Formula & Symmetry & System & Theory & Density of states within about 0.4 eV of the Fermi level [states/eV per atom] \\
\hline
Ta2Nb2SeS3Te4 & - & 2D sheet & PBE+rVV10L & 0.642 \\
ordered TiGa0.25Al0.75 & Pmmm, orthorhombic & - & r2SCAN & 0.753 \\